V4Mn5Al in No. 123 by DFT-r2SCAN => V–Mn nearest-neighbor distance 2.54 angstrom, Mn–Al nearest-neighbor distance 2.64 angstrom